{"compound": "monoclinic Co₃Ir", "space_group": "P2/m", "method": "r²SCAN", "largest atomic magnetic moment [μ_B]": 2.02, "saturation magnetic polarisation J_s [T]": 1.48, "absolute spin polarisation at the Fermi level [%]": 35, "energetic preference for ferromagnetism over the lowest-lying alternative ordering [meV per magnetic atom]": 19}
{"compound": "Ba4CrGeS8", "space_group": "Pmc21", "method": "r²SCAN", "remark": "the magnetic order is undecided", "largest atomic magnetic moment [μ_B]": 1.76, "saturation magnetic polarisation J_s [T]": 0.06, "energetic preference for ferromagnetism over the lowest-lying alternative ordering [meV per magnetic atom]": 0.0}
{"compound": "tetragonal Ba₂Sc₈Ir₅Cu₃", "space_group": "P4/nmm", "method": "r²SCAN", "largest atomic magnetic moment [μ_B]": 0.12, "saturation magnetic polarisation J_s [T]": 0.00, "absolute spin polarisation at the Fermi level [%]": 0.00, "energetic preference for ferromagnetism over the lowest-lying alternative ordering [meV per magnetic atom]": -23}
{"compound": "monoclinic CoRhGe₂", "space_group": "P2₁/m", "method": "r²SCAN", "largest atomic magnetic moment [μ_B]": 1.09, "saturation magnetic polarisation J_s [T]": 0.00, "absolute spin polarisation at the Fermi level [%]": 0.00, "energetic preference for ferromagnetism over the lowest-lying alternative ordering [meV per magnetic atom]": -73}
{"compound": "HfTiMn2FeSi", "space_group": "Cmc21", "method": "r²SCAN", "largest atomic magnetic moment [μ_B]": 2.53, "saturation magnetic polarisation J_s [T]": 0.68, "absolute spin polarisation at the Fermi level [%]": 46}
{"compound": "cubic Mg₂Mn₃O₈", "space_group": "P4₃32", "method": "HSE", "remark": "the magnetic order is undecided", "largest atomic magnetic moment [μ_B]": 2.52, "saturation magnetic polarisation J_s [T]": 0.25, "energetic preference for ferromagnetism over the lowest-lying alternative ordering [meV per magnetic atom]": -0.1}
{"compound": "cubic Ti₃Sn", "space_group": "Fm3̄m", "method": "r²SCAN", "largest atomic magnetic moment [μ_B]": 1.30, "saturation magnetic polarisation J_s [T]": 0.31, "absolute spin polarisation at the Fermi level [%]": 35, "energetic preference for ferromagnetism over the lowest-lying alternative ordering [meV per magnetic atom]": 110}
{"compound": "cubic V₃Ni₂Si", "space_group": "Fd3̄m", "method": "r²SCAN", "largest atomic magnetic moment [μ_B]": 1.23, "saturation magnetic polarisation J_s [T]": 0.79, "absolute spin polarisation at the Fermi level [%]": 13, "energetic preference for ferromagnetism over the lowest-lying alternative ordering [meV per magnetic atom]": 10}